## a-InGaZnO<sub>4</sub> with OH coverage of 6.9 nm⁻², C atom (in C4H10Al; bonded to 3 H and C; C-C 1.54 Å) of reacted AlEt3 (split into C4H10Al (on O) and C2H5 (on Ga)), adsorption density 0.86 nm⁻²
r2SCAN on r2SCAN+rVV10 geometries results
remark: one small patch, and a learned potential made the glass; the surface is metastable, as it has a lower form; other products may be lower
C Bader charge (ground state): -0.01 e
Q<sub>Bader</sub> of C (final state, incl. core-hole charge): -1.08 e
increase in the adsorbate's Bader electron population with the core hole (an overestimate of the charge transfer): 0.12